At the r2SCAN level, hexagonal Zr3IrGa5 (P-62m, No. 189) shows a bare intraband plasma frequency ħω_p of 3.22 eV, a minimum unscreened plasma energy over polarizations of 2.98 eV, a lowest plasmon energy of 16.43 eV, a solar-weighted absorptance of an optically thick sample of 49 %, a T_vis of a 10 nm film of 18 % and an energy width ΔE of the hyperbolic window of 0.00 eV.
At the r2SCAN level, orthorhombic LaAu6Zn6 (Immm, No. 71) shows a bare intraband plasma frequency ħω_p of 4.87 eV, a minimum unscreened plasma energy over polarizations of 4.26 eV, a lowest plasmon energy of 11.46 eV, a −ε_1/ε_2 at 633 nm of 0.61, a solar-weighted absorptance of an optically thick sample of 27 % and a T_vis of a 10 nm film of 22 %.